First-principles data

unsaturated bond on a Ga atom bonded to three N atoms, close to the interface of SiO2 on the polar faces of Al0.25Ga0.75N, 0.6 Å into the Al0.25Ga0.75N from interface 1, the metal face, (0001), of Al0.25Ga0.75N against SiO2, total charge 0, reaction: Ga• + H2O → Ga-OH + H / r2SCAN (remark: one path at one site in one model; the released atom ends up bonded, not free; the products have a lower arrangement; not checked against measurements) / energy of the final state relative to the neutral dangling bond alone and H2O in the gas -0.67 eV
the aqueous cleavage of the Ge-O bond of Ge(OH)F2-OSiH3 (a cluster model of SiGe's oxide) by HF2⁻, 3 further explicit waters, etchant at 1 mol/L, associative path / PBE0-D3(BJ)/SMD//B3LYP-D4 (remark: this method missed its lab check) / Gibbs energy of the product complex relative to the separated reactants (25 °C) -39.1 kJ/mol
reaction Ir(C2H4)2(acac)* → Ir(C2H4)2* + acac* on Ir(111) precovered with 11.2 Al per nm², 1.61 nm² cell, acac: acetylacetonate / harmonic transition-state theory on r²SCAN+rVV10//rev-vdW-DF2 (remark: the same calculation in rev-vdW-DF2 missed its lab check on clean surfaces' barriers; the surface itself rearranges; the search may have missed a lower arrangement of the layer; DFT didn't follow the whole path; may be too fast, as any rise to the separated fragments isn't counted) / log10 of the reaction probability per collision from the gas (300 °C) 0.0
polar o-phase (Pca21) ZrO2 (100) film with 6 layers of metal ions and vacuum on both sides, polar axis c, 1×2 cell, bare, doped with 1 Y for Zr and 1 interstitial H per 51 Å² cell, dopants in the middle layers / r²SCAN+rVV10 (remark: not checked against measurements; the doped film is only metastable) / mean change on doping in the bond vectors of cation layer 1 (counted from the surface, mean of both faces) 0.03 Å / mean change on doping in the bond vectors of cation layer 2 (counted from the surface, mean of both faces) 0.06 Å / mean change on doping in the bond vectors of cation layer 3 (counted from the surface, mean of both faces) 0.13 Å
amorphous In-Zn oxide (In:Zn = 2:1), In atom (bonded to 5 O at 2.10 to 2.19 Å), defect-free, quenched sample 3 / LAK on r²SCAN geometries (remark: such values missed their lab check, which had only other elements; a learned potential made the glass) / quadrupole coupling C_Q of ¹¹⁵In -197 MHz
bixbyite In2O3 [Ia-3], complex formed by N on the O site and Ga on the In site (N_O–Ga_In), charge +2, spin 1/2, on the In site with 6 O at a mean 2.19 Å, about C1 symmetry, nucleus: Ga with 4 O at 1.91 to 2.05 Å and 1 N at 1.92 Å, part of the defect, 1.92 Å from the atom with the most spin / DD-PBE0 on HSE06 geometries / quadrupole coupling eQVzz/h of ⁶⁹Ga 17.1 MHz / net spin on the atom (in its Voronoi cell) -0.001 electrons
gaseous SeCl(NEt2), name: chloro(diethylamido)selenium / ωB97M-V without VV10//ωB97X-D3(BJ) (remark: not checked against measurements) / mean static electronic polarizability 15.3 Å³
Hf(NMe2)4 adsorbed on GaAs(110), with one OH on each top Ga and one H on each top As, coverage 0.74 per nm², intact / r²SCAN+rVV10 (remark: the surface is metastable, as it has a lower form; at best metastable, as a reacted form is lower in r2SCAN+rVV10; a bond of the surface opens) / net Bader charge on the adsorbate 0.17 e / vacuum level shift on adsorption -0.64 eV
amorphous In-Zn oxide (In:Zn = 5:1), O atom (bonded to 4 In; 2.91 Å from the defect) at an O vacancy (charge +2; the missing O was bonded to 3 In; nearest metals In at 2.3 Å, In at 2.5 Å, In at 2.8 Å, In at 3.2 Å and In at 3.2 Å) / HSE06 on r²SCAN geometries (remark: such values missed their lab check; a learned potential made the glass) / quadrupole coupling C_Q of ¹⁷O 2.93 MHz
β-Si3N4(0001) with 6.0 F and 6.0 NH per nm², etch step (*N)2SiF2 + CF4(g) → (*N)SiF3 + *N(CF3) (CF4 breaking the Si-N back bond; once the site has reacted with 1 HF; the site also has a dative bond to *NH2), 1.50 nm² cell / r²SCAN+rVV10 (remark: not checked against measurements) / adsorption energy before reaction (negative if bound) -0.25 eV / reaction energy (from the separated reactants to the product) 0.05 eV
amorphous gallium zinc oxide with an atomic Ga:Zn ratio of 5:1, Ga atom (bonded to 4 O; to 5 O without the defect; 3.95 Å from the defect) at an O vacancy (charge 0; the missing O was bonded to 3 Ga and 1 Zn; nearest metals Ga at 1.4 Å, Ga at 1.8 Å, Zn at 2.6 Å, Ga at 2.8 Å and Ga at 3.5 Å) / r2SCAN (remark: such values missed their lab check; a learned potential made the glass; includes a lasting rearrangement of the glass) / quadrupole coupling C_Q of ⁷¹Ga 10.7 MHz / field-gradient asymmetry η 0.77
monoclinic HfO2 [P21/c], complex formed by a native O interstitial and Ti on the Hf site (O_i–Ti_Hf), charge +1, spin 1/2, about C1 symmetry, nucleus: O with 3 Hf at 2.04 to 2.13 Å and 1 O at 2.33 Å, 2.33 Å from the atom with the most spin / DD-PBE0 on HSE06 geometries / isotropic ¹⁷O hyperfine coupling a -20.2 MHz / axial ¹⁷O hyperfine coupling b (A∥ = a + 2b) -14.7 MHz / quadrupole coupling eQVzz/h of ¹⁷O 1.00 MHz / net spin on the atom (in its Voronoi cell) 0.084 electrons
silanol-terminated SiO2 (α-cristobalite, (101) face) with 4.9 single ≡Si–OH sites per nm², V atom (in Cl2HOV; bonded to O and 2 Cl, and to 2 O of the surface) of the adsorbed product of the step O-VCl3* + H2O + H2O → O-VCl2(OH)* + HCl + H2O (earlier: VCl4 binds at O-H and loses Cl as HCl), coverage 0.61 per nm² / PBEsol ΔSCF on r²SCAN+rVV10 geometries (remark: its lab check passed, but had no case like this; its calibration, in a metal, may not carry over; the product may have lower forms; less sure, as electrons probably drifted into a level that the hole pulls down; about the mean of a spin-split line; less sure for a transition metal in a compound) / core-level V 2p3/2 binding energy (from the vacuum level of the adsorbate-free surface, calibrated to one measured line) 522.25 eV
diamond-cubic Ge [Fd-3m], Pt interstitial (Pt_i), neutral / r²SCAN + T-matrix and Boltzmann transport (remark: this method missed its lab check) / threshold defect concentration (lowering the lattice thermal conductivity at 300 K by 10%) 4e+18 cm⁻³ / threshold defect concentration (lowering the lattice thermal conductivity at 300 K by 50%) 8e+19 cm⁻³
gaseous Cu(acac)2, name: bis(acetylacetonato)copper / binary-encounter-Bethe (BEB) theory on G0W0 levels//ωB97X-D3(BJ) (remark: not checked against measurements) / total electron-impact ionization cross section at 70 eV 34.1 Å² / total electron-impact ionization cross section at 100 eV 34.2 Å² / total electron-impact ionization cross section at 200 eV 28.8 Å² / total electron-impact ionization cross section at 500 eV 17.9 Å² / total electron-impact ionization cross section at 1000 eV 11.1 Å²
amorphous indium gallium oxide with an atomic In:Ga ratio of 1:1, O atom (bonded to 2 In and 2 Ga; 3.06 Å from the defect) at an O vacancy with one H 3.3 Å away (charge -1; as H on metal; the missing O was bonded to 1 In and 2 Ga; the metals nearest to the vacant site are In at 1.5 Å, Ga at 1.7 Å, Ga at 2.7 Å, Ga at 3.5 Å and In at 3.7 Å) / r2SCAN (remark: not checked against measurements; a learned potential made the glass; metals trap two of the electrons, and in HSE06 such forms are almost never as stable as charge +1; without the cell's charged background, about 0.2 eV higher per unit of positive charge; with the core hole its sign may differ) / initial-state O 1s binding-energy shift (relative to its element's mean in the defect-free film) 0.28 eV / initial-state O 1s binding-energy shift (relative to the same atom without the defect) -0.20 eV